Computed values

TiNbCN (R3m)
functional: PBE
resistivity times mean free path, ρλ (in the basal plane): 7.245 10⁻¹⁶ Ω m²
resistivity times mean free path, ρλ (along c): 13.35 10⁻¹⁶ Ω m²

Ca2Cr2O5 (Pbam), +2% biaxial strain parallel to (001), zero out-of-plane strain
functional: HSE06
remark: not the ground state
net moment: 0.7 μB/atom